Computed values

monoclinic HfO2, substitutional C impurity at the O site (C_O), O site in a shell of 3 Hf, mean radius 2.08 Å, charge states +6 and +5 with net moments of 0 μB and 1 μB respectively by DFT-r2SCAN (remark: it has rearranged away from the named sites; one charge is never the lowest (negative U); an unsure charge correction; such values missed their lab check) -> emission width at 0 K (electron capture at charge +6) 0.44 eV
gallium nitride GaN, Sc–vacancy complex (Sc_Ga–V_N), total magnetization (μB): 1 for q = 0, 2 for q = -1 by DFT-r2SCAN (remark: the spin is unsure; one charge would lose its carrier to a band; such values missed their lab check) -> emission width at 0 K (hole capture at charge -1) 0.36 eV
4H-SiC, carbon divacancy (V_C–V_C), C_k–C_k site pair, M(q = +1) = 1 μ_B, M(q = 0) = 0 μ_B by DFT-r2SCAN (remark: such values missed their lab check) -> emission width at 0 K (electron capture at charge +1) 0.38 eV, emission width at 0 K (hole capture at charge 0) 0.37 eV
beta-Si3N4, Si antisite on the N site (Si_N), N site in a shell of 3 Si, mean radius 1.73 Å, charge states +1 and 0 with net moments of 0 μB and 1 μB respectively by DFT-HSE06 (remark: one charge is never the lowest (negative U); such values missed their lab check) -> emission width at 0 K (electron capture at charge +1) 0.49 eV, emission width at 0 K (hole capture at charge 0) 0.44 eV